Within PBE+D3, Sn3Si2GeS12 in No. 1 (remark: doubtful: it includes the strain energy of another functional's geometry) is found to have an energy of formation of -0.4 eV per atom.
SnHgSe2 (tin mercury selenide) in No. 187 was studied in PET-OMat-S (machine-learned potential) (remark: doubtful: it includes the strain energy of another functional's geometry), where its energy of formation equals -0.1 eV per atom.
Within PBE, MoCoNiSi6 (molybdenum cobalt nickel silicide) in No. 44 (remark: doubtful: it includes the strain energy of another functional's geometry) is found to have an energy of formation of -0.2 eV per atom.
Al2InGaO6 (aluminum indium gallium oxide) in No. 187 was studied in PBEsol, where its energy of formation equals -2.1 eV per atom.
spinel V3O4 was studied in PBEsol, where its energy of formation equals -2.0 eV per atom.
A two-dimensional crystal of ZrTe2 (zirconium telluride) was studied in SevenNet-l3i5 (machine-learned potential), where its energy of formation equals -0.9 eV per atom.
Cr5Te8 (chromium telluride) in No. 164 was studied in PET-OMat-S (machine-learned potential), where its energy of formation equals -0.2 eV per atom.
Within r2SCAN, CoSb2O4 in P42/mbc (remark: doubtful: it includes the strain energy of another functional's geometry) is found to have an energy of formation of -1.3 eV per atom.
Within PW91, In2CS in No. 156 (remark: doubtful: it includes the strain energy of another functional's geometry) is found to have an energy of formation of 0.3 eV per atom.
Fe2Ni in I4/mmm was studied in PW91, where its energy of formation equals 0.0 eV per atom.
Within RPBE, rhombohedral double perovskite Ba2BiTaO6 is found to have an energy of formation of -2.4 eV per atom.
HgZnSTe in No. 160 was studied in LDA, where its energy of formation equals -0.3 eV per atom.
SnHfGe2 (tin hafnium germanide) in No. 160 was studied in PBE, where its energy of formation equals 0.3 eV per atom.
Within PET-OMat-S (machine-learned potential), RuNiPt2 intermetallic in No. 123 is found to have an energy of formation of 0.1 eV per atom.
SnGeSb8S14 in P2/m was studied in LDA, where its energy of formation equals -0.3 eV per atom.
GdNiHg2Ga2 intermetallic in No. 63 was studied in PBE+U, where its energy of formation equals -0.2 eV per atom.
Ga3AlN2As2 in No. 8 was studied in PET-MAD-S 1.6 (machine-learned potential), where its energy of formation equals -0.4 eV per atom.
Sr2Cu3O4Cl2 in No. 139 was studied in r2SCAN (remark: doubtful: it includes the strain energy of another functional's geometry), where its energy of formation equals -1.7 eV per atom.
Sr2HfPbO6 in Fm-3m was studied in MACE-MPA-0+D3(BJ) (machine-learned potential), where its energy of formation equals -2.7 eV per atom.
Within LDA, Fe5SnN6 in C2/m (remark: doubtful: it includes the strain energy of another functional's geometry) is found to have an energy of formation of -0.1 eV per atom.
Within revPBE, TiBiRu2O6 in R3 (remark: doubtful: it includes the strain energy of another functional's geometry) is found to have an energy of formation of -1.2 eV per atom.
Within MACE-MPA-0 (machine-learned potential), BaSrCaMgSi2O8 in No. 156 is found to have an energy of formation of -3.1 eV per atom.
tetragonal Ru2Ge3 was studied in PET-MAD-S 1.6 (machine-learned potential), where its energy of formation equals -0.3 eV per atom.
Within PBEsol, Ni6BSi2 in No. 189 (remark: doubtful: it includes the strain energy of another functional's geometry) is found to have an energy of formation of -0.5 eV per atom.